Simulation summary

orthorhombic Ca2CdAsSb in Cmc21
functional: PET-OMat-S (machine-learned potential)
formation energy from the elements: -0.85 eV atom⁻¹

orthorhombic TaAu2 in Immm
functional: r2SCAN
average volume per atom: 17.2 Å³/atom